{"compound": "ordered Ba0.5Sr0.5TiO3", "space_group": "P4mm", "system": "superlattice period 1 + 1", "method": "GGA-PBE", "electron band mass [mₑ]": 0.64}
{"compound": "ordered Na0.5Li0.5NbO3", "space_group": "R3", "system": "superlattice period 1 + 1", "method": "GGA-PBE", "theoretical density [g/cm³]": 4.409, "mean nearest-neighbor separation [angstrom]": 1.958, "lattice parameter a [angstrom]": 5.389, "unit-cell parameter c [angstrom]": 14.00, "average nearest-neighbor distance around Li (CN = 6) [angstrom]": 2.227, "average nearest-neighbor distance around Na (CN = 6) [angstrom]": 2.419}